- vacuum-separated Hf0.5Zr0.5O2 (-111) slab containing 5 cation layers and constructed from the monoclinic structure (space group P21/c), alternate-plane Hf/Zr ordering, with in-plane lattice relaxation, areas of the bulk-truncated slab, bare surfaces: LDA on r²SCAN+rVV10 geometries (remark: not checked against measurements) surface energy per unit area (mean of both faces) 1.3 J m-2, relative energy ΔE referenced to monoclinic P21/c bulk 345.2 meV per cation, vacuum-level difference ΔE_vac between the two sides (absolute value) 0.02 eV
- substrate-free HfO2 film with a thickness of 6 cation layers, cut parallel to the (001) plane of the polar Pca21 crystal, Ps along c, 1 × (OH⁻ on the + face, H⁺ on the − face) adsorbed per cell of area 26 Å²: one-shot HSE06 on r²SCAN+rVV10 orbitals and geometries (remark: not checked against measurements) surface energy per unit area (mean of both faces, relative to the crystal and free H2O at 0 K) 1.3 J m-2, excess energy over the bulk monoclinic (P21/c) polymorph and free H2O molecules at 0 K 421.2 meV per cation, polymorph energy of the bulk from which the slab was cut, measured from the monoclinic (P21/c) bulk 71.9 meV per cation
- vacuum-separated ZrO2 (011) slab containing 8 cation layers and constructed from the monoclinic structure (space group P21/c), 38 Å² surface cell, 1 × (one O swapped for 2 Cl) on each of the top and bottom faces: r²SCAN+rVV10 (remark: not checked against measurements) surface energy per unit area (mean of both faces, relative to the crystal and free HCl and H2O at 0 K) 0.6 J m-2, total energy referenced to the monoclinic (P21/c) bulk crystal and isolated HCl and H2O at T = 0 K 179.5 meV per cation, oxygen-to-chlorine substitution energy of the bare film per O replaced by 2 Cl (reactant HCl, byproduct H2O, negative if favorable) -2.829 eV, vacuum-level difference ΔE_vac between the two sides (absolute value) 0.00 eV, IP − IP_bare (each from the bulk valence band edge and averaged over both faces) 2.45 eV